At the transition-state theory on ωB97M-V//r2SCAN+rVV10 level, the reaction C5H13O2Si* + H2O → C5H14O3Si + H* at a full inhibitor layer of trimethoxy(propyl)silane (bound by Si(nPr)(OMe)3 + H* → SiC5H13O2* + CH4O; 2.8 per nm²) on amorphous SiO2 surface bearing 4.1 OH groups per nm² (at a gas pressure of 10 Pa, in a 1.45 nm² simulation cell) (remark: r2SCAN+rVV10 missed its lab check on layers' densities and losses; one patch of a glass that a learned potential made; the loss may only thin the layer; the slab has a lower form) shows a log10(net TOF / s⁻¹) at 150 °C, without competing reactions of -12.2, a log10(net TOF / s⁻¹) at 250 °C, without competing reactions of -9.8, a log10(net TOF / s⁻¹) at 350 °C, without competing reactions of -8.3 and a log10(net TOF / s⁻¹) at 450 °C, without competing reactions of -7.1.
According to transition-state theory on optB88-vdW//r2SCAN+rVV10, the reaction CHO2* + H2O → HCOOH + OH* at a full inhibitor layer of HCOOH (bound by HCOOH + NH2* → CHO2* + NH3; 4.3 per nm²) on amorphous Si3N4 with 4.3 NH2 and 4.3 NH per nm² (1.16 nm² cell, gas at 10 Pa) (remark: r2SCAN+rVV10 missed its lab check on layers' densities and losses; its edge-sharing tetrahedra may be unusually reactive; one patch of a glass that a learned potential made; the loss may only thin the layer; the slab has a lower form) has a log10(net TOF / s⁻¹) at 150 °C, without competing reactions of -3.6, a log10(net TOF / s⁻¹) at 250 °C, without competing reactions of -2.9, a log10(net TOF / s⁻¹) at 350 °C, without competing reactions of -2.5 and a log10(net TOF / s⁻¹) at 450 °C, without competing reactions of -2.1.